Task: estimate the transition-state theory on optB88-vdW//r²SCAN+rVV10 (no better than guessing on published processes) result for the initial uptake of WCl5 after the inhibitor bis(dimethylamino)dimethylsilane (100 Pa; a layer with a one-molecule gap in each cell wherever it stays) on bare W(110) surface versus an amorphous Si3N4 surface with 4.3 NH2 per nm² and 4.3 NH per nm² (precursor at 10 Pa) (remark: r2SCAN+rVV10 missed its lab check on sticking probabilities; first steps on ideal surfaces, not a film's selectivity; one patch of a glass that a learned potential made; the slab has a lower form; this approach missed its lab check on selectivity; uptake on W(110) may be too high).
Answer: log10 of the relative uptake rate on W(110) versus Si3N4 at 250 °C 0.0, log10 of the relative uptake rate on W(110) versus Si3N4 at 400 °C 0.0 and log10 of the relative uptake rate on W(110) versus Si3N4 at 550 °C 0.0